Computed values

Q: What does DFT-HSE06 give for interstitial O near the a-HfO2/a-In2O3 interface (5.0 Å into the amorphous In2O3 layer from interface #2, charge-+2 geometry bonded to 2 In + 1 O, charge--2 geometry bonded to 3 In, EF at a-In2O3 VBM, against the O2 molecule) (remark: one site in one model; the defect moves or rebonds away from this site; its depth differs with its charge; not checked against measurements)?
A: The formation energy (charge +1) is -0.37 eV.

Task: estimate the r2SCAN+rVV10//rev-vdW-DF2 result for Cu(vtms) adsorbed on Al/Cu-terminated θ-CuAl2(101) (vtms: vinyltrimethylsilane, SiC5H12) (remark: the same calculation in rev-vdW-DF2 missed its lab check).
Answer: formation energy (against Cu(s), CH4(g), SiH4(g) and H2(g)) 2.37 eV

Q: What does RPBE//rev-vdW-DF2 give for Al(C2H5)3Cl adsorbed on Al/Cu-terminated η2-CuAl(001) (axes b < c < a) (remark: the same calculation in rev-vdW-DF2 missed its lab check)?
A: The formation energy (against Al(s), CH4(g), HCl(g) and H2(g)) is 3.34 eV.

Q: What does r2SCAN+rVV10//rev-vdW-DF2 give for CHCCHCHCHC adsorbed on the N/Ti-terminated TiN(100) surface (remark: the same calculation in rev-vdW-DF2 missed its lab check)?
A: The formation energy (against CH4(g) and H2(g)) is 10.01 eV.

Task: estimate the r2SCAN+rVV10//rev-vdW-DF2 result for SiH3SiH2SiH2 adsorbed on Si-terminated HfSi(210) (axes b < c < a) (remark: the same calculation in rev-vdW-DF2 missed its lab check; an adsorbate has partly split).
Answer: formation energy (against SiH4(g) and H2(g)) -2.45 eV

Q: What does r2SCAN+rVV10//rev-vdW-DF2 give for NH2 adsorbed on (CH3)3CN-precovered Mo(321) with 3.0 (CH3)3CN per nm² (1.67 nm² of surface per periodic cell) (remark: the same calculation in rev-vdW-DF2 missed its lab check on clean surfaces; the layer has a lower arrangement that the search missed; the search may have missed a lower arrangement of the layer)?
A: The formation energy (against NH3(g) and H2(g)) is -1.68 eV.

Q: What does RPBE//rev-vdW-DF2 give for CHC(C)OH on Ir(100) (remark: the same calculation in rev-vdW-DF2 missed its lab check)?
A: The formation energy (against CH4(g), H2O(g) and H2(g)) is 4.25 eV.

Task: estimate the RPBE//rev-vdW-DF2 result for NiCp adsorbed on Ni/Si-terminated NiSi(111) precovered with 10.4 O per nm² (1.16 nm² of surface per periodic cell) (remark: the same calculation in rev-vdW-DF2 missed its lab check on clean surfaces; the layer has a lower arrangement that the search missed; the search may have missed a lower arrangement of the layer; may include a further rebuilding of the surface).
Answer: formation energy (against Ni(s), CH4(g) and H2(g)) 6.58 eV and change in adsorption energy from the clean surface (positive if weaker) 1.22 eV

Q: What does DFT-HSE06 give for interstitial fluorine in amorphous gallium zinc oxide (Ga:Zn = 5:1) (at a site where it rests at charge -1 as a fluoride ion, with F bonded to Ga at 2.09 Å, Ga at 2.10 Å, Ga at 2.23 Å, Ga at 2.30 Å, Fermi level at the conduction band minimum, against ½F2) (remark: a learned potential made the glass; not checked against measurements; one site in one model)?
A: The formation energy (charge -1) is -3.53 eV.

Q: What does RPBE//rev-vdW-DF2 give for SiH3SiH2 adsorbed on Ru/Si-terminated CsCl-type RuSi(110) precovered with 16.5 Ru per nm² (0.97 nm² cell) (remark: the same calculation in rev-vdW-DF2 missed its lab check on clean surfaces; the program warned about an electronic state; an adsorbed state may be short-lived)?
A: The formation energy (against SiH4(g) and H2(g)) is -1.55 eV.

Task: estimate the RPBE//rev-vdW-DF2 result for adsorbed CH3CH2CH2 on Al-terminated Ni2Al3(10-11) (remark: the same calculation in rev-vdW-DF2 missed its lab check).
Answer: formation energy (against CH4(g) and H2(g)) 1.81 eV

Task: estimate the r2SCAN+rVV10//rev-vdW-DF2 result for the C(CH2CH3)(SiH)CHCHCHCH ring adsorbed on Co/Si-terminated CoSi2(110) (remark: the same calculation in rev-vdW-DF2 missed its lab check).
Answer: formation energy (against CH4(g), SiH4(g) and H2(g)) 6.39 eV

Q: What does HISS give for H_i close to the Si(111)–Si3N4 boundary (0.9 Å into the amorphous Si3N4 from interface 1, bonded to 1 N at charge +1, bonded to 1 N at charge -1, Fermi level at the VBM of Si, against H2 molecules) (remark: one site in one model; the H stays a proton, with its electrons on the stack's own atoms; not checked against measurements)?
A: The formation energy (charge 0) is 0.68 eV and the formation energy (charge -1) is 1.93 eV.

Q: What does r2SCAN+rVV10//rev-vdW-DF2 give for Al(CH2CHCH2)(N(CH3)2)* on Al-terminated NiAl(100) (remark: the same calculation in rev-vdW-DF2 missed its lab check)?
A: The formation energy (against Al(s), CH4(g), NH3(g) and H2(g)) is 2.53 eV.

Task: estimate the optB88-vdW//rev-vdW-DF2 result for adsorbed MoBr2 on the Mo–Si-terminated t-MoSi2(110) surface (t = tetragonal) (remark: the same calculation in rev-vdW-DF2 missed its lab check).
Answer: formation energy (against Mo(s), HBr(g) and H2(g)) -2.74 eV

Q: What does RPBE//rev-vdW-DF2 give for OH adsorbed on Si-terminated tetragonal WSi2(112) precovered with 14.5 O per nm² (1.24 nm² cell) (remark: the same calculation in rev-vdW-DF2 missed its lab check on clean surfaces; the surface itself rearranges; the layer rearranges into a higher form than its reference, and a lower one may exist; the layer has a lower arrangement that the search missed; may include a further rebuilding of the surface)?
A: The formation energy (against H2O(g) and H2(g)) is -1.36 eV and the change in adsorption energy from the clean surface (positive if weaker) is -0.22 eV.